Simulation summary

formula	symmetry	method	remark	result
Mn15TcN16	Im-3m	r2SCAN meta-GGA	-	largest atomic moment 3.33 μB; magnetisation 0.08 T; size of the spin polarisation at Fermi level 3 %; lead of parallel spins over the best other order -118 meV per magnetic atom
KLiCu2Si4O10F2	No. 12	r2SCAN+U	-	largest atomic moment 0.79 μB; magnetisation 0.00 T; lead of parallel spins over the best other order -3.8 meV per magnetic atom
CoNiSi	No. 62	r2SCAN meta-GGA	-	largest atomic moment 0.56 μB; magnetisation 0.23 T; size of the spin polarisation at Fermi level 37 %; lead of parallel spins over the best other order 7 meV per magnetic atom
MnCrZrO7	P-3	r2SCAN+U+rVV10	the magnetic order is undecided	largest atomic moment 2.61 μB; magnetisation 0.28 T; lead of parallel spins over the best other order 0.0 meV per magnetic atom
Sr3GdSn12O15N	No. 143	r2SCAN meta-GGA	the magnetic order is undecided	largest atomic moment 6.86 μB; magnetisation 0.14 T; lead of parallel spins over the best other order 0.0 meV per magnetic atom
CeMoO4Cl	No. 12	r2SCAN meta-GGA	the magnetic order is undecided	largest atomic moment 0.93 μB; magnetisation 0.00 T
Rb2CoTe3O12	No. 166	r2SCAN+U	-	largest atomic moment 0.99 μB; magnetisation 0.00 T; lead of parallel spins over the best other order -2 meV per magnetic atom
Cr2GeSb4O13	No. 2	r2SCAN+U	-	largest atomic moment 2.42 μB; magnetisation 0.00 T; lead of parallel spins over the best other order -5.5 meV per magnetic atom
Co23OsPt8	Amm2	r2SCAN meta-GGA	-	largest atomic moment 2.11 μB; magnetisation 1.41 T; size of the spin polarisation at Fermi level 28 %; lead of parallel spins over the best other order 44 meV per magnetic atom
HgAl7Cr7TaSb8O48	No. 5	r2SCAN+U	the magnetic order is undecided	largest atomic moment 1.80 μB; magnetisation 0.22 T; lead of parallel spins over the best other order 0.0 meV per magnetic atom
Ti3Ni2Pt6Cu	P4/mmm	r2SCAN meta-GGA	the magnetic order is undecided	largest atomic moment 0.23 μB; magnetisation 0.04 T; size of the spin polarisation at Fermi level 53 %; lead of parallel spins over the best other order 1 meV per magnetic atom
Ti2Si2O7	C2/m	r2SCAN+U	-	largest atomic moment 0.73 μB; magnetisation 0.00 T; lead of parallel spins over the best other order -10 meV per magnetic atom
Yb2MgMnCo4Ni	No. 74	r2SCAN meta-GGA	-	largest atomic moment 3.46 μB; magnetisation 0.86 T; size of the spin polarisation at Fermi level 72 %; lead of parallel spins over the best other order 35 meV per magnetic atom
Mg17Ni18RhO36	No. 12	r2SCAN+U	-	largest atomic moment 1.65 μB; magnetisation 0.00 T; lead of parallel spins over the best other order -119 meV per magnetic atom
2H-VSe2	-	rev-vdW-DF2	the magnetic order is undecided	largest atomic moment 0.80 μB; magnetisation 0.17 T; size of the spin polarisation at Fermi level 39 %; lead of parallel spins over the best other order 1 meV per magnetic atom
Ru3Sb	No. 194	r2SCAN meta-GGA	-	largest atomic moment 0.48 μB; magnetisation 0.29 T; size of the spin polarisation at Fermi level 44 %; lead of parallel spins over the best other order 8 meV per magnetic atom